Cu6Pt (R-3) was studied in GFN1-xTB (tight binding) (remark: without LO-TO splitting), where its highest Γ-point phonon frequency equals 149 cm⁻¹.
Within HSE06 hybrid DFT, Au5CaSi2 (Immm) (-0.5% axial strain in the [010] direction) is found to have a near-Fermi-level density of states (DOS, window half-width ≈ 0.2 eV) of 0.255 states/eV per atom.
Within DFT (PBEsol), tantalum(V) nitride (Ta3N5) (Cmcm) (uniaxial ε_[001] = +3%, ε_⊥ = 0) is found to have a hole effective mass (harmonic mean over directions) of 0.530 m0, a strain energy of 13.42 meV atom⁻¹ and a uniaxial normal stress (compression negative) of 11.20 GPa.
V2FeS6 (C2/m) was studied in HSE06+D3(BJ) (remark: doubtful: it includes the strain energy of another functional's geometry), where its formation energy from the elements equals -0.77 eV per atom.
RuPt (P4/mmm) (+3.38% shear strain between [001] and [100]) was studied in DFT-LDA, where its near-Fermi-level density of states (DOS, window half-width ≈ 0.2 eV) equals 1.306 states/eV per atom, its avg. Fermi velocity v_F equals 4.931 10⁵ m/s, its strain energy equals 11.32 meV atom⁻¹ and its shear stress component equals 7.577 GPa.
Within SevenNet-0 (machine-learned potential), GdAgOSe (P4/nmm) is found to have a modulus of rigidity (Hill average) of 31.42 GPa, a polycrystalline Young's modulus (Hill) of 83.10 GPa, an elastic modulus C11 of 148.8 GPa, an elastic modulus C12 of 69.47 GPa, an elastic modulus C13 of 53.44 GPa and an elastic modulus C33 of 86.52 GPa.
Co3AgAu3 (I4mm) was studied in PET-OMat-S (machine-learned potential), where its modulus of rigidity (Hill average) equals 23.09 GPa, its polycrystalline Young's modulus (Hill) equals 65.56 GPa, its elastic modulus C11 equals 160.2 GPa, its elastic modulus C12 equals 111.9 GPa, its elastic modulus C13 equals 135.1 GPa and its elastic modulus C33 equals 146.4 GPa.
NiPd4Fe4Mn (P4mm) was studied in PET-OMat-S (machine-learned potential), where its lowest zone-centre optic mode frequency (negative when imaginary) equals 53.80 cm⁻¹.
Within TM, Sc4S (Cmce) is found to have a near-Fermi-level density of states (DOS, window half-width ≈ 0.2 eV) of 1.348 states/eV per atom.
TaSn2ScO6 (Fm-3m) was studied in r2SCAN meta-GGA, where its hole effective mass (harmonic mean over directions) equals 0.412 m0 and its optical transition energy (median) equals 5.606 eV.
ordered Ta1.5Nb0.5O5 (Cm) ((001) biaxial strain, ε = -0.8%) was studied in r2SCAN+rVV10, where its calculated smallest valence-to-conduction band gap at the same k-point equals 2.574 eV.
Mo3GeSi5 (I4mm) (-1% biaxial strain in the (110) plane) was studied in PBEsol+DMFT, where its largest local d moment surviving at long times in the paramagnet equals 0.000 μB, its largest instantaneous d-shell magnetic moment equals 1.678 μB and its QP mass enhancement equals 1.055.
InHg2CuS4 (Pmn21) was studied in MACE-MPA-0+D3(BJ) (machine-learned potential), where its modulus of rigidity (Hill average) equals 15.67 GPa, its polycrystalline Young's modulus (Hill) equals 43.31 GPa, its Poisson's ratio (Voigt–Reuss–Hill average) equals 0.382, its longitudinal wave velocity of the polycrystalline aggregate equals 3.620 km s⁻¹, its transverse wave speed c_T in a polycrystalline solid equals 1.581 km s⁻¹ and its Debye temperature from elastic wave velocities equals 185.7 K.
Within HSE06+D3, fcc Ar (Fm-3m) is found to have an average volume per atom of 42.7 Å³ per atom.
Pb4Au3Ba2As (P-4m2) was studied in HISS, where its average volume per atom equals 28.7 Å³ per atom.
CuRuTi (I4mm) was studied in MACE-MPA-0 (machine-learned potential), where its elastic modulus C44 equals 72.35 GPa, its Poisson's ratio (Voigt–Reuss–Hill average) equals 0.304, its longitudinal wave velocity of the polycrystalline aggregate equals 5.240 km s⁻¹, its transverse wave speed c_T in a polycrystalline solid equals 2.781 km s⁻¹ and its Debye temperature from elastic wave velocities equals 383.4 K.
TiV2C2 (Immm) was studied in r2SCAN-L, where its formation energy from the elements equals -0.73 eV per atom.
C2Cl16Si6 (P-1) was studied in rVV10 (remark: doubtful), where its CBM effective mass equals 1.20 m0.
Within PET-OMat-S (machine-learned potential), Ga2Cu2La (P4/nmm) is found to have an average volume per atom of 18.6 Å³ per atom.
Within MS2, ZrRuFeSn (F-43m) (remark: doubtful: it includes the strain energy of another functional's geometry) is found to have a formation energy from the elements of -0.51 eV per atom.
Al4InPSb4 (I-4) (pressurized to 0.5 GPa) was studied in HSE06 hybrid DFT, where its lattice parameter a equals 9.591 angstrom, its lattice parameter c equals 6.076 angstrom, its crystal density equals 4.402 g/cm^3, its mean nearest-neighbour (NN) spacing equals 2.543 angstrom, its minimum first-shell coordination distance d_min of Al equals 2.403 angstrom and its maximum distance from Al to its first-shell neighbors equals 2.664 angstrom.
SnAu2U (R-3m) was studied in DFT (PBEsol), where its formation energy from the elements equals -0.18 eV per atom.
Al2In2STe3 (P3m1) ((0001) biaxial strain, ε = -1%) was studied in HSE06+D3, where its calculated bandgap energy equals 1.38 eV.
Zn2HgMgS3Se (Cm) was studied in DFT (PBEsol), where its hole effective mass (harmonic mean over directions) equals 0.308 m0, its modulus of rigidity (Hill average) equals 21.87 GPa, its polycrystalline Young's modulus (Hill) equals 58.91 GPa, its Poisson's ratio (Voigt–Reuss–Hill average) equals 0.347 and its longitudinal wave velocity of the polycrystalline aggregate equals 4.343 km s⁻¹.